{"formula": "trigonal NbMoS4", "sg": "P-3m1", "xc": "PBE+D3(BJ)", "remark": "doubtful: the average over energy may be far from the value at the Fermi level itself, and can even change the other way", "electronic DOS in a window of about ±0.4 eV centered on the Fermi energy [states/eV per atom]": 0.351}
{"formula": "Sr2TiRuO6", "sg": "I4/m", "case": "+1.6% biaxial strain in the (001) plane", "xc": "SevenNet-0 (machine-learned potential)", "mean atomic volume [Å3/atom]": 12.6}
{"formula": "InScN2", "sg": "P3m1", "xc": "r2SCAN", "reciprocal of the direction-averaged inverse hole effective mass [m₀]": 0.555, "G_VRH [GPa]": 47.43, "Young's modulus (Voigt–Reuss–Hill average) [GPa]": 127.5, "second-order elastic constant C11 [GPa]": 230.8, "second-order elastic constant C12 [GPa]": 128.2}
{"formula": "monoclinic GaAlO3", "sg": "Cm", "case": "+1.6% (001) biaxial strain", "xc": "PET-MAD-S 1.6 (machine-learned potential)", "mean atomic volume [Å3/atom]": 10.2}
{"formula": "monoclinic Ta8CN7", "sg": "Pm", "case": "under uniaxial strain of -1.5% in the [100] direction", "xc": "PET-MAD-S 1.6 (machine-learned potential)", "mean atomic volume [Å3/atom]": 13.1}
{"formula": "FeCo5Pt6", "sg": "Cmmm", "xc": "MACE-MPA-0 (machine-learned potential)", "formation energy from the elements [eV atom⁻¹]": -0.11}
{"formula": "tetragonal Au2Mg", "sg": "I4/mmm", "xc": "PBEsol+D3(BJ)", "theoretical band-gap energy [eV]": 0.00}
{"formula": "orthorhombic KLiAu2S2", "sg": "Amm2", "case": "-0.8% (001) biaxial strain", "xc": "PET-MAD-S 1.6+D3(BJ) (machine-learned potential)", "min. optical phonon freq. at Γ (imag. as negative) [cm^-1]": -141.2}